{"compound": "Ca3ZnGa2", "space_group": "P4/mmm", "method": "DFT (r2SCAN)", "CIELAB lightness L*": 80, "CIELAB red-green coordinate a*": 6, "color parameter b*": 1, "C*": 6}
{"compound": "AmOI", "space_group": "P4/nmm", "method": "r2SCAN+rVV10", "CIELAB lightness L*": 45, "CIELAB red-green coordinate a*": 1, "color parameter b*": -4, "C*": 4}
{"compound": "Ti2RhPtAl2", "space_group": "P-6m2", "method": "DFT (r2SCAN)", "CIELAB lightness L*": 80, "CIELAB red-green coordinate a*": 1, "color parameter b*": 2, "C*": 2}
{"compound": "Th2ScAl3", "space_group": "P63/mmc", "method": "DFT (r2SCAN)", "CIELAB lightness L*": 86, "CIELAB red-green coordinate a*": 0.00, "color parameter b*": 0.00, "C*": 0.00}